{"compound": "epsilon-In2S3", "system": "ε_[11-20] = -0.5%, uniaxial", "method": "DFT-HSE06", "theoretical bandgap energy [eV]": 1.49, "measured": "unstrained In2S3 (I41/amd): band gap = 2.1 eV"}
{"compound": "KNbO3", "space_group": "Amm2, No. 38", "system": "strained +1.5% in shear between [001] and [100]", "method": "WC", "remark": "doubtful: the cells may differ in a second way, such as a distortion that only some of them made, so their differences needn't come from the stated change", "theoretical bandgap energy [eV]": 2.26}